DFT results

Q: What does r²SCAN+SOC give for the (11-20) facet of CaLaAsSe (R3m, No. 160) (10.7 Å film) (remark: doubtful: it includes the strain energy of another functional's geometry)?
A: The surface energy is 1.05 J/m^2.

Q: What does LDA give for the (001) facet of ZrPdSb (Pnma, No. 62) (15.8 Å film) (remark: doubtful: it includes the strain energy of another functional's geometry)?
A: The surface energy is 1.76 J/m^2.

Q: What does HSE give for the (010) surface of Ti3Ir2NiIn2Al (Amm2) (12.6 Å film) (remark: doubtful: it includes the strain energy of another functional's geometry)?
A: The surface energy is 2.02 J/m^2.

Q: What does GGA-PBEsol give for the (100) facet of ScSeS (P2<sub>1</sub>, No. 4) (3.7 Å film) (remark: doubtful: differences from other cells or methods may come from unequal k-meshes, smearings or other settings)?
A: The surface energy is 0.56 J/m^2.

Task: estimate the r²SCAN result for the (110) facet of Sc<sub>4</sub>AgZn (P4/mmm, No. 123) (9.2 Å film).
Answer: surface energy 1.16 J/m^2

Q: What does HSE give for the (001) surface of FeSi2 (P4/mmm) (15.3 Å film) (remark: doubtful: it includes the strain energy of another functional's geometry)?
A: The surface energy is 2.39 J/m^2.

Task: estimate the MEAM (force field) result for the (010) facet of Mn<sub>3</sub>Fe<sub>2</sub>Co (Cmm2, No. 35) (5.9 Å film).
Answer: surface energy 1.91 J/m^2

Q: What does r²SCAN+SOC give for the (100) surface of YbRu2Ge2 (I4/mmm) (4.2 Å film) (remark: doubtful: it includes the strain energy of another functional's geometry)?
A: The surface energy is 1.86 J/m^2.

Task: estimate the HSE result for the (11-20) facet of ordered ZrSb<sub>0.5</sub>P<sub>0.5</sub> (P6<sub>3</sub>/mmc, No. 194) (9.5 Å film) (remark: doubtful: it includes the strain energy of another functional's geometry).
Answer: surface energy 1.63 J/m^2

Q: What does r²SCAN give for the (110) facet of hafnium(IV) oxide (C2/m, No. 12) (8.9 Å film)?
A: The surface energy is 0.99 J/m^2.

Task: estimate the r²SCAN result for the (100) surface of LaCuIn3 (I4mm) (9.0 Å film).
Answer: surface energy 0.93 J/m^2

Task: estimate the HISS result for the (001) surface of YZr4N4 (I4/m) (4.5 Å film) (remark: doubtful: it includes the strain energy of another functional's geometry).
Answer: surface energy 1.61 J/m^2

Q: What does HSE give for the (010) facet of Sc<sub>6</sub>Ge<sub>2</sub>PTe<sub>3</sub> (C2/m, No. 12) (11.8 Å film) (remark: doubtful: it includes the strain energy of another functional's geometry)?
A: The surface energy is 1.26 J/m^2.

Q: What does SevenNet-l3i5 (machine-learned potential) give for the (11-20) facet of Ni<sub>7</sub>Cu<sub>2</sub> (P-31m, No. 162) (4.3 Å film)?
A: The surface energy is 2.00 J/m^2.

Task: estimate the PET-OMAD-S (machine-learned potential) result for the (010) facet of TiIr<sub>2</sub> (Cmmm, No. 65) (11.8 Å film).
Answer: surface energy 2.90 J/m^2

Task: estimate the MS0 result for the (100) facet of ordered In<sub>0.8</sub>Ga<sub>0.2</sub>As (I-4, No. 82) (9.5 Å film) (remark: doubtful: it includes the strain energy of another functional's geometry).
Answer: surface energy 0.81 J/m^2